formula	system	method	remark	Huang–Rhys factor S for relaxation in charge state 0 from the geometry of charge state -1	effective vibrational energy ħΩ of the charge 0 state along the 0/-1 configuration coordinate [meV]	Huang–Rhys factor S for relaxation in charge state -1 from the geometry of charge state 0	effective vibrational energy ħΩ of the charge -1 state along the 0/-1 configuration coordinate [meV]	emission FWHM at 0 K for hole capture in charge state -1 [eV]
alpha-quartz SiO2	Fe interstitial (Fe_i), net magnetization 4 μB (q = 0), 3 μB (q = -1)	DFT (r2SCAN)	the spin is unsure; one vibration describes it poorly; such values missed their lab check	42	31	26	33	0.51